compound & case & functional & remark & result \\
\hline
the aqueous cleavage of the Si-O bond of SiF3-OSi(OH)3 (a cluster model of SiO2) by water (helped by HF) & 3 further explicit waters, etchant at 1 mol/L, associative path & LC-ωPBE-D3(BJ)/SMD//B3LYP-D4 & this method missed its lab check; the change with temperature is unreliable & log₁₀(k_TST/s⁻¹) per bond (80 °C, [etchant] = 1 M) 4.7 \\
OH⁻-mediated Ge–Si bond scission in the SiGe model cluster Ge(SiH3)2(OH)-SiH3 in water & 3 additional explicit water molecules, 1 M etchant, direct pathway without adduct formation & ωB97M-V/C-PCM//B3LYP-D4 & this method missed its lab check; the change with temperature is unreliable; ωB97M-V's barriers for Ge and SiGe are far above those from measured etch rates & log₁₀(k_TST/s⁻¹) per bond (80 °C, [etchant] = 1 M) -1.1 \\
rupture of the Al–O bond of Al(OH)2(H2O)-OAl(OH)2(H2O) (a molecular model of Al2O3) on attack by acetic acid in water & 3 additional explicit water molecules, 1 M etchant, pathway in which the metal first binds the incoming group & ωB97M-V/C-PCM//B3LYP-D4 & this method missed its lab check; the change with temperature is unreliable; the metal has fewer neighbors than in many solids, so may react far more easily than its film; the metal may hold too few waters; ωB97M-V's barriers on metals are below measured ones; forms with a further bridge, which can be much lower, were left out & log₁₀(k_TST/s⁻¹) per bond (80 °C, [etchant] = 1 M) 5.2 \\
Si–O bond cleavage in Si(OSiH3)2(OCH3)-OSiH3 (a cluster model of SiO2) by HF in aqueous solution & explicit solvation by 3 further H2O, 1 mol dm⁻³ etchant, by an associative mechanism & PBE0-D3(BJ)/SMD//B3LYP-D4 & this method missed its lab check; the change with temperature is unreliable & log₁₀(k_TST/s⁻¹) per bond (80 °C, [etchant] = 1 M) 0.8 \\
aqueous-phase Si–H hydrolysis by H2O in the SiH2(SiH3)-H cluster model of Si & extra explicit H2O: 3, medium: pure water, mechanism: direct with no adduct & PBE0-D3(BJ)/SMD//B3LYP-D4 & this method missed its lab check; the change with temperature is unreliable & log₁₀(k_TST/s⁻¹) per bond (pure H₂O, 80 °C) -6.1; log₁₀(k_TST/s⁻¹) per bond (pure H₂O, 160 °C) -4.2 \\
the aqueous cleavage of the Ge-Ge bond of Ge(GeH3)3-GeH3 (a cluster model of germanium) by HF & 3 further explicit waters, etchant at 1 mol/L, direct path with no adduct & r²SCAN-D4/SMD//B3LYP-D4 & this method missed its lab check; the change with temperature is unreliable; ωB97M-V's barriers for Ge and SiGe are far above those from measured etch rates & log₁₀(k_TST/s⁻¹) per bond (80 °C, [etchant] = 1 M) -13.9 \\
the aqueous cleavage of the Si-N bond of Si(NH2)3-N(SiH3)2 (a cluster model of silicon nitride) by HF with HCl & 3 further explicit waters, etchant at 1 mol/L, its parts already together, associative path & r²SCAN-D4/SMD//B3LYP-D4 & this method missed its lab check; the change with temperature is unreliable; probably overstates the barrier, as another protonated group would leave first; ωB97M-V's Si-N barriers are far below those from measured etch rates & log10 of the per-bond transition state theory rate in s⁻¹ at 80 °C with 1 M preformed etchant complex 1.6 \\
hydrolytic Si–N scission mediated by aqueous HF in a Si(NHSiH3)2F-NHSiH3 cluster representing silicon nitride & explicit solvation by 3 further H2O, 1 mol dm⁻³ etchant, by an associative mechanism & LC-ωPBE-D3(BJ)/SMD//B3LYP-D4 & this method missed its lab check; the change with temperature is unreliable; ωB97M-V's Si-N barriers are far below those from measured etch rates & log₁₀(k_TST/s⁻¹) per bond (80 °C, [etchant] = 1 M) 2.7 \\
Si-H cleavage reaction between the F⁻ anion and silicon in aqueous media (cluster model: Si(SiH3)F2-H) & explicit solvation by 3 further H2O, 1 mol dm⁻³ etchant, by an associative mechanism & r²SCAN-D4/SMD//B3LYP-D4 & this method missed its lab check; the change with temperature is unreliable & log₁₀(k_TST/s⁻¹) per bond (80 °C, [etchant] = 1 M) -0.2 \\
aqueous Si(GeH3)F2-GeH3 + F⁻ reaction (Si–Ge cleavage, SiGe cluster model) & explicit solvation by 3 further H2O, 1 mol dm⁻³ etchant, by an associative mechanism & LC-ωPBE-D3(BJ)/SMD//B3LYP-D4 & this method missed its lab check; the change with temperature is unreliable; ωB97M-V's barriers for Ge and SiGe are far above those from measured etch rates & log₁₀(k_TST/s⁻¹) per bond (80 °C, [etchant] = 1 M) 1.6 \\
the aqueous oxidation of the Si-Si bond of Si(SiH3)2(OH)-SiH3 (a cluster model of silicon) by H2O2 with F⁻ & 3 further explicit waters, etchant at 1 mol/L, its parts already together, multistep oxidation & r²SCAN-D4/SMD//B3LYP-D4 & this method missed its lab check; the change with temperature is unreliable & log10 of the per-bond transition state theory rate in s⁻¹ at 80 °C with 1 M preformed etchant complex 3.5 \\
hydrolytic cleavage of the silicon–oxygen bond of the SiO2 model compound Si(OH)3-OSi(OH)3 by H2O in an aqueous medium & no further explicit waters, etchant at 1 mol/L, associative path & DLPNO-CCSD(T)/CBS//B3LYP-D4 plus ωB97M-V/SMD solvation & this method missed its lab check; the change with temperature is unreliable & log₁₀(k_TST/s⁻¹) per bond (pure H₂O, 80 °C) -9.3; log₁₀(k_TST/s⁻¹) per bond (pure H₂O, 160 °C) -6.2 \\
aqueous cleavage of the Zn-O bond of Zn(OH)(H2O)2-OZn(OH)(H2O)2 (a cluster model of an oxide of In, Ga, Zn or Sn, such as IGZO or ITO) by water (helped by NH3) & 1 M etchant, +3 explicit H2O, hydrolytic cleavage & ωB97M-V/C-PCM//B3LYP-D4 & this method missed its lab check; the change with temperature is unreliable; the metal has fewer neighbors than in many solids, so may react far more easily than its film; the metal may hold too few waters; ωB97M-V's barriers on metals are below measured ones; forms with a further bridge, which can be much lower, were left out & log₁₀(k_TST/s⁻¹) per bond (80 °C, [etchant] = 1 M) 2.8 \\
the aqueous cleavage of the Si-O bond of Si(OSiH3)(OH)F-OSiH3 (a cluster model of SiO2) by H3PO4 & 3 further explicit waters, etchant at 1 mol/L, associative path & r²SCAN-D4/SMD//B3LYP-D4 & this method missed its lab check; the change with temperature is unreliable & log₁₀(k_TST/s⁻¹) per bond (80 °C, [etchant] = 1 M) 3.4; log₁₀(k_TST/s⁻¹) per bond (160 °C, [etchant] = 1 M) 3.1 \\
aqueous cleavage of the Ga-O bond of Ga(OH)2(H2O)-OSn(OH)3 (a cluster model of an oxide of In, Ga, Zn or Sn, such as IGZO or ITO) by HF2⁻ & 3 additional explicit water molecules, 1 M etchant, pathway in which the metal first binds the incoming group & r²SCAN-D4/SMD//B3LYP-D4 & this method missed its lab check; the change with temperature is unreliable; the metal has fewer neighbors than in many solids, so may react far more easily than its film; the metal may hold too few waters; ωB97M-V's barriers on metals are below measured ones; forms with a further bridge, which can be much lower, were left out & log₁₀(k_TST/s⁻¹) per bond (80 °C, [etchant] = 1 M) 10.2 \\
aqueous reaction of OH⁻ and N(CH3)4⁺ with Si(NH2)2F-NHSiH3 (a model cluster for Si3N4) that breaks the Si–N bond & with 3 extra water molecules treated explicitly, 1 mol L⁻¹ preassembled etchant, via an associative pathway & ωB97M-V/C-PCM//B3LYP-D4 & this method missed its lab check; the change with temperature is unreliable; probably overstates the barrier, as another protonated group would leave first; ωB97M-V's Si-N barriers are far below those from measured etch rates & log10 of the per-bond transition state theory rate in s⁻¹ at 80 °C with 1 M preformed etchant complex 4.6 \\